| formula | symmetry | functional | remark | mixing energy relative to Na2LaBiS4 and Na2LaBiSe4 in the P2/m structure [meV atom⁻¹] |
|---|---|---|---|---|
| Bi1 La1 Na2 S2 Se2 | P2/m, No. 10 | HSE | doubtful: it includes the strain energy of another functional's geometry | 21.40 |